With r²SCAN, we obtain for MgN2Pu (C2/m, No. 12) a splitting between the top valence band and the next same-spin band of 0.05 eV.
With r2SCAN+rVV10, we obtain for TaMoTe4 (Pmn21) a R at λ = 450 nm of 39 %, a R at λ = 550 nm of 37 %, a R at λ = 633 nm of 39 % and a R at λ = 650 nm of 39 %.